Computed values

Calculations on Bi2TeSe (P3m1) (+2.25% biaxial strain in the (0001) plane) with LDA (remark: doubtful: the gap is so narrow that the bands may be crossed or inverted) yield a theoretical Eg of 0.03 eV.

Calculations on ZnPb2SeTe2 (#107) with LDA yield a theoretical Eg of 0.00 eV.